Calculated properties

According to r²SCAN, Zn3Ti3C(111) surface (Fd-3m) has an E_surf of 1.98 J m⁻².